DFT results

CuPdO2 (P42/mmc) was studied in r2SCAN+U, where its shear modulus equals 30 GPa and its Young's modulus equals 85 GPa.

Sr₂ZnGe (P2₁/m) was studied in DFT-r2SCAN, where its shear modulus equals 24 GPa and its Young's modulus equals 59 GPa.